Relaxed structures from a DFT study of HCHO adsorbed on Mo(110) precovered with 2.3 (EtCp) per nm²

They can include metastable forms and reference structures, such as a clean host or a free molecule. Learned potentials proposed many of the starting structures, and made any amorphous part.

A slab (C29H38Mo100O), relaxed in rev-vdW-DF2 with the first 50 atoms held:
168
Lattice="13.6343 0 0 -4.5448 12.8545 0 0 0 25" pbc="T T F"
Mo 0 0 6
Mo 2.727 0 6
Mo 5.454 0 6
Mo 8.181 0 6
Mo 10.907 0 6
Mo -0.909 2.571 6
Mo 1.818 2.571 6
Mo 4.545 2.571 6
Mo 7.272 2.571 6
Mo 9.998 2.571 6
Mo -1.818 5.142 6
Mo 0.909 5.142 6
Mo 3.636 5.142 6
Mo 6.363 5.142 6
Mo 9.089 5.142 6
Mo -2.727 7.713 6
Mo 0 7.713 6
Mo 2.727 7.713 6
Mo 5.454 7.713 6
Mo 8.181 7.713 6
Mo -3.636 10.284 6
Mo -0.909 10.284 6
Mo 1.818 10.284 6
Mo 4.545 10.284 6
Mo 7.272 10.284 6
Mo 0.909 1.286 8.226
Mo 3.636 1.286 8.226
Mo 6.363 1.286 8.226
Mo 9.089 1.286 8.226
Mo 11.816 1.286 8.226
Mo 0 3.856 8.226
Mo 2.727 3.856 8.226
Mo 5.454 3.856 8.226
Mo 8.181 3.856 8.226
Mo 10.907 3.856 8.226
Mo -0.909 6.427 8.226
Mo 1.818 6.427 8.226
Mo 4.545 6.427 8.226
Mo 7.272 6.427 8.226
Mo 9.999 6.427 8.226
Mo -1.818 8.998 8.226
Mo 0.909 8.998 8.226
Mo 3.636 8.998 8.226
Mo 6.363 8.998 8.226
Mo 9.089 8.998 8.226
Mo -2.727 11.569 8.226
Mo 0 11.569 8.226
Mo 2.727 11.569 8.226
Mo 5.454 11.569 8.226
Mo 8.181 11.569 8.226
Mo 10.902 0.012 10.444
Mo 12.712 2.55 10.448
Mo 7.292 2.576 10.441
Mo 9.995 2.579 10.449
Mo 0.893 5.134 10.404
Mo 9.111 5.149 10.444
Mo 5.436 7.698 10.443
Mo 10.898 7.712 10.435
Mo 7.266 10.3 10.447
Mo 0.914 12.846 10.408
Mo 2.718 0.023 10.455
Mo 1.803 2.584 10.456
Mo 4.565 2.573 10.459
Mo -1.8 5.136 10.47
Mo 3.633 5.146 10.459
Mo 6.367 5.141 10.472
Mo -0.022 7.73 10.488
Mo 2.702 7.736 10.462
Mo 8.161 7.718 10.469
Mo -3.619 10.268 10.468
Mo -0.901 10.292 10.454
Mo 1.828 10.278 10.471
Mo 4.571 10.278 10.451
Mo -4.528 12.843 10.453
Mo 3.644 12.836 10.484
Mo 1.798 6.4 12.531
Mo 9.981 6.41 12.539
Mo 3.6 1.324 12.573
Mo 11.852 1.338 12.602
Mo 2.78 3.832 12.558
Mo 8.172 3.791 12.631
Mo 5.441 3.905 12.626
Mo 4.503 6.428 12.622
Mo 7.276 6.382 12.613
Mo -0.91 6.457 12.55
Mo 3.622 8.995 12.638
Mo 9.055 8.975 12.579
Mo -0.032 11.541 12.589
Mo 8.169 11.501 12.593
Mo 2.739 11.605 12.557
Mo 9.089 1.238 12.743
Mo 0.864 1.279 12.705
Mo 6.28 1.275 12.653
Mo 10.966 3.838 12.679
Mo 0.051 3.921 12.702
Mo 6.327 8.918 12.69
Mo -2.709 11.582 12.697
Mo -1.85 8.966 12.75
Mo 0.903 9.096 12.837
Mo 5.504 11.602 12.751
C 2.917 7.343 14.319
O 2.455 8.697 14.371
C 6.842 2.857 14.485
H 2.021 6.662 14.546
C 7.639 9.856 14.492
C 7.49 0.587 14.6
C 13.012 1.633 14.61
C 11.767 2.489 14.626
C -1.123 11.348 14.627
C 7.125 11.295 14.611
C 0.523 2.578 14.69
C 8.353 2.789 14.669
C 12.234 3.893 14.7
C -2.298 10.444 14.73
C 0.097 10.46 14.673
C 6.304 1.475 14.758
H 6.891 6.035 14.802
C 6.493 8.955 14.836
C -0.415 9.069 14.791
C 5.309 9.812 14.775
C 8.707 1.368 14.859
C 0.043 3.937 14.911
C 5.677 11.22 14.878
H 6.289 3.675 14.985
C -1.862 9.072 14.96
H 8.595 9.596 14.98
H 2.884 12.406 14.982
H 3.461 1.635 15.075
H 1.474 2.282 15.142
H 11.613 4.689 15.131
H 3.616 7.136 15.15
H 4.358 9.469 15.187
H -3.241 10.793 15.169
H 7.697 12.033 15.183
H -1.118 12.262 15.226
H 13.023 0.763 15.274
H 10.954 2.178 15.284
H 8.878 3.54 15.272
H 8.418 6.898 15.26
H 0.167 8.289 15.291
H 0.944 10.763 15.3
H 9.46 1.039 15.579
C 7.4 6.649 15.593
H 5.176 11.886 15.584
H 1.783 4.869 15.739
H 0.347 5.905 15.709
H -2.223 7.084 15.672
H 10.002 8.136 15.728
C 4.073 1.947 15.948
H 4.188 3.04 15.87
C 0.691 4.872 15.898
C 6.561 7.88 15.902
C -2.545 8.116 15.905
H 5.243 0.134 16.028
C 5.411 1.221 15.95
H 5.527 7.559 16.118
H 7.481 5.974 16.462
H 6.931 8.347 16.838
H 5.973 1.504 16.866
H 3.495 1.723 16.86
C 0.375 4.481 17.349
C -2.253 8.44 17.377
H -0.709 4.508 17.536
H 0.728 3.461 17.566
H -1.174 8.382 17.586
H -2.589 9.458 17.628
H 10.865 7.735 18.046
H 0.861 5.169 18.057

A slab (C29H38Mo100O), relaxed in rev-vdW-DF2 with the first 50 atoms held:
168
Lattice="13.6343 0 0 -4.5448 12.8545 0 0 0 25" pbc="T T F"
Mo 0 0 6
Mo 2.727 0 6
Mo 5.454 0 6
Mo 8.181 0 6
Mo 10.907 0 6
Mo -0.909 2.571 6
Mo 1.818 2.571 6
Mo 4.545 2.571 6
Mo 7.272 2.571 6
Mo 9.998 2.571 6
Mo -1.818 5.142 6
Mo 0.909 5.142 6
Mo 3.636 5.142 6
Mo 6.363 5.142 6
Mo 9.089 5.142 6
Mo -2.727 7.713 6
Mo 0 7.713 6
Mo 2.727 7.713 6
Mo 5.454 7.713 6
Mo 8.181 7.713 6
Mo -3.636 10.284 6
Mo -0.909 10.284 6
Mo 1.818 10.284 6
Mo 4.545 10.284 6
Mo 7.272 10.284 6
Mo 0.909 1.286 8.226
Mo 3.636 1.286 8.226
Mo 6.363 1.286 8.226
Mo 9.089 1.286 8.226
Mo 11.816 1.286 8.226
Mo 0 3.856 8.226
Mo 2.727 3.856 8.226
Mo 5.454 3.856 8.226
Mo 8.181 3.856 8.226
Mo 10.907 3.856 8.226
Mo -0.909 6.427 8.226
Mo 1.818 6.427 8.226
Mo 4.545 6.427 8.226
Mo 7.272 6.427 8.226
Mo 9.999 6.427 8.226
Mo -1.818 8.998 8.226
Mo 0.909 8.998 8.226
Mo 3.636 8.998 8.226
Mo 6.363 8.998 8.226
Mo 9.089 8.998 8.226
Mo -2.727 11.569 8.226
Mo 0 11.569 8.226
Mo 2.727 11.569 8.226
Mo 5.454 11.569 8.226
Mo 8.181 11.569 8.226
Mo 5.459 0.004 10.414
Mo 10.937 0.006 10.44
Mo 1.819 2.587 10.404
Mo 7.25 2.574 10.448
Mo 9.096 5.115 10.446
Mo 6.375 5.151 10.449
Mo -2.716 7.701 10.415
Mo 5.449 7.727 10.437
Mo 4.548 10.278 10.417
Mo 7.26 10.274 10.421
Mo 4.535 2.584 10.466
Mo 9.976 2.557 10.452
Mo 12.712 2.588 10.47
Mo 0.927 5.129 10.468
Mo 3.653 5.167 10.452
Mo 11.804 5.151 10.471
Mo 0.01 7.688 10.473
Mo 2.713 7.719 10.472
Mo 8.182 7.704 10.477
Mo -0.922 10.268 10.465
Mo 1.814 10.281 10.48
Mo 9.999 10.267 10.457
Mo -4.516 12.842 10.466
Mo -1.809 12.844 10.492
Mo 3.661 12.849 10.464
Mo 3.683 1.291 12.526
Mo 6.396 1.308 12.547
Mo 2.701 11.627 12.545
Mo 11.842 1.229 12.625
Mo 0.922 1.29 12.588
Mo 9.133 1.267 12.565
Mo 0.001 3.801 12.566
Mo -0.901 6.342 12.588
Mo 4.532 6.368 12.602
Mo 7.287 6.408 12.575
Mo -1.81 9.039 12.605
Mo 9.082 9.031 12.571
Mo 8.16 11.514 12.552
Mo 2.702 3.806 12.685
Mo 5.459 3.89 12.701
Mo 8.212 3.906 12.662
Mo 1.854 6.418 12.714
Mo 10.018 6.484 12.675
Mo 0.854 8.961 12.704
Mo 3.667 9.037 12.679
Mo 6.376 8.983 12.654
Mo 0.039 11.619 12.727
Mo 5.443 11.552 12.69
Mo 10.914 3.777 12.766
Mo -2.697 11.557 12.816
O 0.856 0.132 14.32
C 13.065 0.074 14.317
C 8.776 5.386 14.539
C 3.795 10.814 14.515
C 4.679 5.2 14.629
C 11.138 5.542 14.56
C 3.447 6.077 14.633
C -0.701 9.255 14.634
C 4.176 3.802 14.709
C 9.37 3.979 14.653
C 2.287 5.162 14.726
C 0.485 10.146 14.734
C -1.908 10.163 14.667
H 8.219 11.903 14.7
C 9.902 6.35 14.78
C 5.2 8.987 14.768
C 3.785 9.362 14.8
C 6.014 10.21 14.766
H 2.919 11.427 14.808
C 5.133 11.389 14.817
C -1.373 11.542 14.78
C 2.735 3.794 14.919
C 10.834 4.117 14.857
H -1.538 5.953 14.941
H 12.64 0.798 15.043
C 0.065 11.521 14.955
H 4.782 2.993 15.134
H 7.853 5.608 15.097
H 8.793 8.962 15.104
H 8.854 3.197 15.221
H 1.326 5.478 15.151
H 5.552 8.059 15.222
H -0.724 8.346 15.245
H 1.42 9.787 15.168
H 7.003 10.229 15.225
H 5.508 5.502 15.281
H 3.465 6.963 15.27
H -2.752 9.874 15.298
H -1.947 12.338 15.261
H 2.334 1.78 15.547
H 3.081 8.887 15.489
H 9.125 0.453 15.577
H 0.942 2.846 15.605
H 11.376 3.555 15.621
H 1.771 12.718 15.589
H 4.751 0.639 15.735
H 10.823 0.051 15.837
C 2.028 2.806 15.808
C 0.723 12.526 15.872
C 5.263 12.48 15.855
C 9.887 7.287 15.965
H 7.764 7.81 15.979
H 10.854 7.817 15.996
C 8.75 8.298 15.993
H 9.848 6.675 16.89
H 8.802 8.935 16.89
C 2.302 3.074 17.295
H 3.908 11.589 17.325
C 4.933 11.988 17.272
C 0.645 12.098 17.344
H 3.378 3 17.516
H 1.181 11.15 17.507
H 1.969 4.082 17.584
H 5.62 11.183 17.577
H -0.401 11.95 17.654
H 1.774 2.344 17.927
H 5.639 0.004 18
H 5.018 12.804 18.006

A slab (C29H38Mo100O), relaxed in rev-vdW-DF2 with the first 50 atoms held:
168
Lattice="13.6343 0 0 -4.5448 12.8545 0 0 0 25" pbc="T T F"
Mo 0 0 6
Mo 2.727 0 6
Mo 5.454 0 6
Mo 8.181 0 6
Mo 10.907 0 6
Mo -0.909 2.571 6
Mo 1.818 2.571 6
Mo 4.545 2.571 6
Mo 7.272 2.571 6
Mo 9.998 2.571 6
Mo -1.818 5.142 6
Mo 0.909 5.142 6
Mo 3.636 5.142 6
Mo 6.363 5.142 6
Mo 9.089 5.142 6
Mo -2.727 7.713 6
Mo 0 7.713 6
Mo 2.727 7.713 6
Mo 5.454 7.713 6
Mo 8.181 7.713 6
Mo -3.636 10.284 6
Mo -0.909 10.284 6
Mo 1.818 10.284 6
Mo 4.545 10.284 6
Mo 7.272 10.284 6
Mo 0.909 1.286 8.226
Mo 3.636 1.286 8.226
Mo 6.363 1.286 8.226
Mo 9.089 1.286 8.226
Mo 11.816 1.286 8.226
Mo 0 3.856 8.226
Mo 2.727 3.856 8.226
Mo 5.454 3.856 8.226
Mo 8.181 3.856 8.226
Mo 10.907 3.856 8.226
Mo -0.909 6.427 8.226
Mo 1.818 6.427 8.226
Mo 4.545 6.427 8.226
Mo 7.272 6.427 8.226
Mo 9.999 6.427 8.226
Mo -1.818 8.998 8.226
Mo 0.909 8.998 8.226
Mo 3.636 8.998 8.226
Mo 6.363 8.998 8.226
Mo 9.089 8.998 8.226
Mo -2.727 11.569 8.226
Mo 0 11.569 8.226
Mo 2.727 11.569 8.226
Mo 5.454 11.569 8.226
Mo 8.181 11.569 8.226
Mo 10.902 0.012 10.444
Mo 12.712 2.55 10.448
Mo 7.292 2.576 10.441
Mo 9.995 2.579 10.449
Mo 0.893 5.134 10.404
Mo 9.111 5.149 10.444
Mo 5.436 7.698 10.443
Mo 10.898 7.712 10.435
Mo 7.266 10.3 10.447
Mo 0.914 12.846 10.408
Mo 2.718 0.023 10.455
Mo 1.804 2.584 10.456
Mo 4.565 2.572 10.459
Mo -1.8 5.136 10.47
Mo 3.633 5.146 10.459
Mo 6.367 5.141 10.472
Mo -0.022 7.73 10.488
Mo 2.702 7.736 10.461
Mo 8.161 7.718 10.469
Mo -3.619 10.268 10.468
Mo -0.901 10.292 10.454
Mo 1.828 10.278 10.471
Mo 4.571 10.278 10.45
Mo -4.528 12.843 10.453
Mo 3.644 12.836 10.484
Mo 1.798 6.4 12.531
Mo 9.981 6.409 12.539
Mo 3.6 1.323 12.573
Mo 11.853 1.338 12.602
Mo 2.78 3.831 12.558
Mo 8.172 3.791 12.631
Mo 5.441 3.905 12.626
Mo 4.503 6.428 12.623
Mo 7.276 6.381 12.613
Mo -0.911 6.457 12.55
Mo 3.622 8.994 12.638
Mo 9.055 8.975 12.579
Mo -0.032 11.541 12.589
Mo 8.169 11.5 12.593
Mo 2.739 11.605 12.557
Mo 9.089 1.237 12.743
Mo 0.865 1.279 12.705
Mo 6.28 1.275 12.653
Mo 10.967 3.838 12.68
Mo 0.051 3.921 12.702
Mo 6.326 8.918 12.69
Mo -2.709 11.582 12.696
Mo -1.851 8.966 12.75
Mo 0.903 9.096 12.836
Mo 5.504 11.602 12.751
C 2.916 7.344 14.318
O 2.454 8.697 14.371
C 6.844 2.857 14.485
H 2.019 6.663 14.545
C 7.64 9.856 14.493
C 7.49 0.587 14.599
C 13.011 1.633 14.61
C 11.767 2.49 14.626
C -1.122 11.348 14.628
C 7.127 11.294 14.611
C 0.523 2.577 14.69
C 8.355 2.789 14.669
C 12.235 3.893 14.7
C -2.298 10.445 14.731
C 0.097 10.458 14.673
C 6.305 1.476 14.757
H 6.888 6.035 14.802
C 6.494 8.955 14.836
C -0.416 9.068 14.791
C 5.31 9.812 14.775
C 8.709 1.368 14.858
C 0.044 3.937 14.911
C 5.678 11.22 14.878
H 6.291 3.675 14.986
C -1.864 9.072 14.961
H 8.597 9.595 14.979
H 2.884 12.406 14.98
H 3.465 1.65 15.077
H 1.474 2.281 15.142
H 11.615 4.689 15.132
H 3.614 7.136 15.151
H 4.359 9.469 15.187
H -3.241 10.795 15.17
H 7.699 12.032 15.183
H -1.116 12.262 15.226
H 13.022 0.763 15.275
H 10.954 2.179 15.284
H 8.88 3.539 15.272
H 8.417 6.899 15.253
H 0.165 8.287 15.291
H 0.944 10.761 15.3
H 9.46 1.038 15.578
C 7.401 6.648 15.59
H 5.178 11.886 15.586
H 1.786 4.87 15.734
H 0.347 5.904 15.71
H -2.228 7.084 15.67
H 9.999 8.138 15.728
H 4.198 3.046 15.88
C 0.693 4.872 15.896
C 6.562 7.879 15.901
C -2.548 8.116 15.904
H 5.241 0.136 16.026
C 5.413 1.223 15.951
C 4.078 1.954 15.952
H 5.528 7.558 16.117
H 7.486 5.974 16.459
H 6.932 8.345 16.837
H 5.978 1.501 16.865
H 3.499 1.727 16.862
C 0.383 4.479 17.349
C -2.255 8.438 17.377
H -0.7 4.499 17.539
H 0.743 3.461 17.564
H -1.176 8.381 17.585
H -2.593 9.455 17.631
H 10.864 7.731 18.045
H 0.867 5.17 18.055

A slab (C29H38Mo100O), relaxed in rev-vdW-DF2 with the first 50 atoms held:
168
Lattice="13.6343 0 0 -4.5448 12.8545 0 0 0 25" pbc="T T F"
Mo 0 0 6
Mo 2.727 0 6
Mo 5.454 0 6
Mo 8.181 0 6
Mo 10.907 0 6
Mo -0.909 2.571 6
Mo 1.818 2.571 6
Mo 4.545 2.571 6
Mo 7.272 2.571 6
Mo 9.998 2.571 6
Mo -1.818 5.142 6
Mo 0.909 5.142 6
Mo 3.636 5.142 6
Mo 6.363 5.142 6
Mo 9.089 5.142 6
Mo -2.727 7.713 6
Mo 0 7.713 6
Mo 2.727 7.713 6
Mo 5.454 7.713 6
Mo 8.181 7.713 6
Mo -3.636 10.284 6
Mo -0.909 10.284 6
Mo 1.818 10.284 6
Mo 4.545 10.284 6
Mo 7.272 10.284 6
Mo 0.909 1.286 8.226
Mo 3.636 1.286 8.226
Mo 6.363 1.286 8.226
Mo 9.089 1.286 8.226
Mo 11.816 1.286 8.226
Mo 0 3.856 8.226
Mo 2.727 3.856 8.226
Mo 5.454 3.856 8.226
Mo 8.181 3.856 8.226
Mo 10.907 3.856 8.226
Mo -0.909 6.427 8.226
Mo 1.818 6.427 8.226
Mo 4.545 6.427 8.226
Mo 7.272 6.427 8.226
Mo 9.999 6.427 8.226
Mo -1.818 8.998 8.226
Mo 0.909 8.998 8.226
Mo 3.636 8.998 8.226
Mo 6.363 8.998 8.226
Mo 9.089 8.998 8.226
Mo -2.727 11.569 8.226
Mo 0 11.569 8.226
Mo 2.727 11.569 8.226
Mo 5.454 11.569 8.226
Mo 8.181 11.569 8.226
Mo 10.876 0.01 10.426
Mo 4.552 2.579 10.444
Mo 10.014 2.568 10.444
Mo 6.364 5.125 10.442
Mo 0.905 5.168 10.433
Mo 0.013 7.705 10.432
Mo 8.197 7.723 10.44
Mo -3.623 10.285 10.383
Mo 1.805 10.3 10.446
Mo 7.277 10.295 10.445
Mo 3.647 12.836 10.421
Mo 2.716 0.001 10.451
Mo 5.457 0.007 10.487
Mo 13.627 0.002 10.464
Mo -0.893 2.557 10.47
Mo 1.834 2.569 10.482
Mo 7.308 2.553 10.485
Mo 9.081 5.135 10.493
Mo 11.794 5.13 10.456
Mo 3.614 5.154 10.473
Mo -2.713 7.702 10.458
Mo 2.725 7.74 10.458
Mo 5.474 7.689 10.461
Mo -0.902 10.268 10.459
Mo 4.536 10.261 10.458
Mo 3.668 8.962 12.548
Mo 8.169 11.555 12.503
Mo 6.382 1.321 12.57
Mo 11.816 1.284 12.598
Mo 5.474 3.846 12.555
Mo 8.222 3.816 12.582
Mo 10.962 3.833 12.631
Mo 0.047 3.904 12.556
Mo 2.708 3.876 12.573
Mo 4.523 6.418 12.56
Mo -1.819 8.974 12.552
Mo 9.114 8.959 12.58
Mo 5.479 11.518 12.629
Mo -2.715 11.593 12.592
Mo 3.636 1.334 12.738
Mo 1.865 6.446 12.735
Mo 7.245 6.396 12.729
Mo 9.991 6.431 12.711
Mo -0.905 6.475 12.68
Mo 0.916 9.012 12.658
Mo 6.432 8.989 12.686
Mo -0.049 11.602 12.682
Mo 2.74 11.576 12.694
Mo 0.888 1.198 12.823
Mo 9.115 1.248 12.755
C 12.506 2.992 14.313
O 12.898 1.613 14.358
C 7.567 0.455 14.595
H -0.214 3.625 14.606
C 9.214 7.848 14.628
C -0.592 8.044 14.585
C 8.031 8.788 14.614
C -1.608 11.808 14.633
C 6.83 7.929 14.725
C 5.185 12.454 14.73
C -2.848 12.669 14.671
C -0.455 12.748 14.73
C 2.174 1.215 14.799
C 8.65 6.475 14.76
C -0.215 6.615 14.798
C 1.734 7.948 14.834
C 0.614 8.874 14.802
C 4.243 11.329 14.753
C 2.884 11.847 14.825
C 8.979 0.869 14.877
H 6.757 1.124 14.936
C 7.207 6.543 14.95
C 1.26 6.575 14.935
C 3.616 1.25 14.962
H -1.55 8.42 14.979
H 11.761 3.22 15.101
H 8.701 3.602 15.225
H 9.226 5.669 15.222
H 2.724 8.239 15.202
H 5.886 8.289 15.155
H 8.093 9.707 15.209
H 4.507 10.355 15.17
H -1.605 10.902 15.249
H 0.497 12.437 15.168
H 6.18 12.378 15.181
H 1.57 1.987 15.284
H 10.058 8.124 15.269
H -3.695 12.34 15.284
H -0.837 5.963 15.425
H 0.603 9.797 15.386
H 5.339 2.413 15.531
H 2.141 11.396 15.487
H 1.637 4.554 15.561
H 6.549 4.589 15.564
H 5.304 5.827 15.57
H 3.806 3.251 15.676
H 3.039 5.616 15.656
C 4.291 2.273 15.843
C 1.951 5.578 15.838
C 6.366 5.643 15.819
H 10.441 1.903 16.034
C 9.352 1.724 16.069
C 8.602 3.038 16.174
H 7.529 2.874 16.354
H 9.174 1.132 16.991
H 8.987 3.665 16.992
C 4.231 1.901 17.331
C 1.663 5.825 17.327
C 6.598 5.886 17.317
H 4.75 0.949 17.522
H 0.586 5.76 17.54
H 7.647 5.699 17.591
H 2.006 6.826 17.632
H 6.36 6.926 17.588
H 3.189 1.79 17.668
H 4.709 2.677 17.949
H 5.964 5.222 17.925
H 2.18 5.081 17.953

A slab (C29H38Mo100O), relaxed in rev-vdW-DF2 with the first 50 atoms held:
168
Lattice="13.6343 0 0 -4.5448 12.8545 0 0 0 25" pbc="T T F"
Mo 0 0 6
Mo 2.727 0 6
Mo 5.454 0 6
Mo 8.181 0 6
Mo 10.907 0 6
Mo -0.909 2.571 6
Mo 1.818 2.571 6
Mo 4.545 2.571 6
Mo 7.272 2.571 6
Mo 9.998 2.571 6
Mo -1.818 5.142 6
Mo 0.909 5.142 6
Mo 3.636 5.142 6
Mo 6.363 5.142 6
Mo 9.089 5.142 6
Mo -2.727 7.713 6
Mo 0 7.713 6
Mo 2.727 7.713 6
Mo 5.454 7.713 6
Mo 8.181 7.713 6
Mo -3.636 10.284 6
Mo -0.909 10.284 6
Mo 1.818 10.284 6
Mo 4.545 10.284 6
Mo 7.272 10.284 6
Mo 0.909 1.286 8.226
Mo 3.636 1.286 8.226
Mo 6.363 1.286 8.226
Mo 9.089 1.286 8.226
Mo 11.816 1.286 8.226
Mo 0 3.856 8.226
Mo 2.727 3.856 8.226
Mo 5.454 3.856 8.226
Mo 8.181 3.856 8.226
Mo 10.907 3.856 8.226
Mo -0.909 6.427 8.226
Mo 1.818 6.427 8.226
Mo 4.545 6.427 8.226
Mo 7.272 6.427 8.226
Mo 9.999 6.427 8.226
Mo -1.818 8.998 8.226
Mo 0.909 8.998 8.226
Mo 3.636 8.998 8.226
Mo 6.363 8.998 8.226
Mo 9.089 8.998 8.226
Mo -2.727 11.569 8.226
Mo 0 11.569 8.226
Mo 2.727 11.569 8.226
Mo 5.454 11.569 8.226
Mo 8.181 11.569 8.226
Mo 2.728 0.006 10.42
Mo 8.202 0.006 10.436
Mo -0.892 2.585 10.402
Mo 4.519 2.573 10.448
Mo 3.648 5.15 10.446
Mo 6.37 5.111 10.445
Mo 0.927 5.168 10.449
Mo 2.723 7.733 10.435
Mo 8.192 7.699 10.409
Mo 1.823 10.281 10.422
Mo 4.527 10.288 10.422
Mo 1.803 2.584 10.476
Mo 7.248 2.551 10.459
Mo 9.986 2.576 10.478
Mo -1.797 5.128 10.471
Mo 9.082 5.148 10.469
Mo -2.711 7.687 10.472
Mo -0.012 7.724 10.473
Mo 5.452 7.703 10.476
Mo -0.915 10.284 10.485
Mo 7.264 10.275 10.46
Mo 9.99 10.27 10.458
Mo -4.526 12.84 10.486
Mo 6.384 12.831 10.456
Mo 0.93 12.851 10.464
Mo 3.659 1.305 12.547
Mo 11.851 1.319 12.533
Mo 6.341 8.986 12.534
Mo -0.029 11.631 12.545
Mo 9.143 1.23 12.63
Mo 0.918 1.267 12.552
Mo 6.4 1.274 12.567
Mo 10.908 3.839 12.577
Mo 10.012 6.338 12.595
Mo 1.825 6.384 12.589
Mo 4.548 6.399 12.579
Mo 3.652 8.998 12.649
Mo 9.104 9.023 12.595
Mo 5.46 11.571 12.606
Mo -0.025 3.817 12.725
Mo 2.717 3.873 12.705
Mo 5.48 3.907 12.656
Mo -0.863 6.428 12.715
Mo 7.295 6.469 12.671
Mo -1.87 8.967 12.708
Mo 0.946 9.056 12.685
Mo -2.708 11.61 12.74
Mo 2.74 11.568 12.671
Mo 8.202 3.769 12.765
Mo 8.167 11.469 12.823
C 10.695 0.358 14.308
O 6.561 11.841 14.359
H 11.627 0.999 14.534
C 6.03 5.367 14.533
C 1.092 10.873 14.532
C 2.003 5.213 14.625
C 8.392 5.523 14.574
C 0.808 6.129 14.635
C 10.203 9.247 14.635
C 1.456 3.828 14.708
C 6.623 3.961 14.65
C -0.383 5.256 14.722
C 8.972 10.12 14.668
C -2.269 10.171 14.734
C 7.157 6.332 14.778
C 2.533 9.072 14.77
C 1.108 9.423 14.808
C 3.327 10.31 14.77
H 0.207 11.475 14.822
C 2.423 11.465 14.808
C 9.46 11.514 14.785
C 0.01 3.871 14.945
C 8.084 4.097 14.861
H 9.348 5.932 14.959
C -2.729 11.537 14.956
H 10.013 0.594 15.147
H -1.333 5.623 15.13
H 5.107 5.592 15.09
H 6.05 8.949 15.053
H 2.034 3.014 15.161
H 6.103 3.182 15.22
H 10.941 3.158 15.161
H 2.899 8.149 15.225
H 10.203 8.338 15.246
H -1.324 9.842 15.172
H 4.326 10.365 15.205
H 2.851 5.489 15.262
H 0.855 7.019 15.264
H 8.124 9.814 15.286
H 8.865 12.289 15.278
H 6.432 0.573 15.466
H 0.412 8.941 15.501
H 8.619 3.53 15.625
H -1.043 12.748 15.596
H 8.131 0.169 15.728
H 1.929 0.654 15.75
H -0.484 1.916 15.682
C 2.566 12.609 15.783
H 5.013 7.816 15.944
C -2.088 12.546 15.881
C -0.665 2.972 15.954
C 7.13 7.282 15.952
H 8.101 7.803 15.99
C 6.001 8.3 15.954
C 11.476 3.225 16.131
H 11.281 4.223 16.552
H 11.026 2.483 16.809
H 6.051 8.956 16.837
H -0.164 3.123 16.932
H 7.074 6.68 16.883
C 2.242 12.203 17.228
H 1.212 11.821 17.309
C -2.158 12.108 17.351
H -1.602 11.171 17.508
H 2.922 11.408 17.572
H -3.2 11.936 17.66
H 6.887 0.204 17.913
H 2.82 0.019 18.012
